First-principles data

formula & case & theory & remark & EB(In 3d) − ⟨EB(In 3d, defect-free film)⟩ [eV] \\
\hline
amorphous indium zinc oxide with an atomic In:Zn ratio of 2:1 & In atom (with a share of the trapped electrons; neighbours O at 2.10, 2.15 and 2.28 Å; H at 1.95 Å; nearest metal In at 2.89 Å; 1.83 Å from the defect) at an O vacancy with one H 3.3 Å away (charge -1; as H on metal; the missing O was bonded to 3 In and 1 Zn; the metals nearest to the vacant site are In at 1.8 Å, In at 1.9 Å, In at 2.0 Å, In at 3.4 Å and In at 3.5 Å) & HSE06 ΔSCF on r2SCAN geometries & not checked against measurements; a learned potential made the glass; metals trap two of the electrons, and in HSE06 such forms are almost never as stable as charge +1; without the cell's charged background, about 0.2 eV higher per unit of positive charge & 0.01 \\
amorphous In-Ga oxide (In:Ga = 3:1) & In atom (neighbours O at 2.10, 2.17, 2.17, 2.23 and 2.23 Å; H at 1.92 Å; nearest metal In at 3.15 Å; 1.92 Å from the defect) at an O vacancy holding one H (charge +1; as H on metal; the missing O was bonded to 3 In and 1 Ga; nearest metals In at 2.1 Å, Ga at 2.2 Å, In at 2.2 Å, In at 2.5 Å and In at 3.4 Å) & r2SCAN ΔSCF & not checked against measurements; a learned potential made the glass; without the cell's charged background, about 0.2 eV higher per unit of positive charge & -0.09 \\
amorphous indium zinc oxide with an atomic In:Zn ratio of 5:1 & In atom (with a share of the trapped electrons; neighbours O at 2.06, 2.21, 2.22 and 2.24 Å; nearest metal In at 3.01 Å; 1.94 Å from the defect) at an O vacancy (charge 0; the missing O was bonded to 3 In; nearest metals In at 1.8 Å, In at 1.9 Å, In at 2.4 Å, Zn at 3.0 Å and In at 3.8 Å) & LAK ΔSCF on r2SCAN geometries & not checked against measurements; a learned potential made the glass & -0.22 \\
amorphous 3:2:1 indium-gallium-zinc oxide & In atom (with a share of the trapped electrons; neighbours O at 2.08, 2.13 and 2.18 Å; nearest metal In at 2.92 Å; 1.67 Å from the defect) at an O vacancy (charge 0; the missing O was bonded to 4 In; nearest metals In at 1.7 Å, In at 2.1 Å, In at 2.1 Å, In at 2.3 Å and Ga at 3.3 Å) & r2SCAN ΔSCF & not checked against measurements; a learned potential made the glass & -0.34 \\